Calculations on monoclinic CoNiGeSi (space group P2$_1$) (under uniaxial strain of +1% in the [010] direction) with PBE yield a density of states N(E) averaged over approximately E$_F$ ± 0.2 eV of 0.452 states/eV per atom. With r2SCAN+rVV10, we obtain for trigonal ReMoSe$_4$ (space group P-3m1) a density of states N(E) averaged over approximately E$_F$ ± 0.4 eV of 0.446 states/eV per atom. With MACE-MPA-0 (machine-learned potential), we obtain for Cu6SeS5 (space group Cm) an enthalpy of formation of -0.19 eV/atom. With PBE+U, we obtain for cubic ZnCd$_3$O$_4$ (space group Pm-3m) a density of states N(E) averaged over approximately E$_F$ ± 0.4 eV of 0.048 states/eV per atom. Calculations on monoclinic LiNbSe$_3$ (space group C2/m) with SevenNet-l3i5 (machine-learned potential) (remark: doubtful: it relaxed to a cell whose proportions differ from the given one's by over 8%) yield a lowest zone-centre optic mode frequency (negative when imaginary) of 29.80 1/cm. Calculations on hexagonal rhenium trioxide (space group P6$_3$22) ((0001) plane strained biaxially by -3%) with PBE (remark: without LO-TO splitting) yield a highest-frequency Γ mode without LO–TO splitting of 910 1/cm. Calculations on cubic SrCaTi$_2$O$_6$ (space group Fm-3m) with r2SCAN yield an enthalpy of formation of -3.42 eV/atom. With PBE, we obtain for hexagonal La$_7$Rh$_3$ (space group P6$_3$mc) a density of 7.180 g/cm³, an average nearest-neighbor distance of 2.909 angstrom, a lattice parameter a of 10.18 angstrom, a c lattice constant of 6.603 angstrom and an average of the 6 shortest interatomic distances from the Rh site of 2.976 angstrom. Experimentally, La7Rh3 (P63mc) has a = 10.145, c = 6.434 Å (D10_2 type, X-ray diffraction).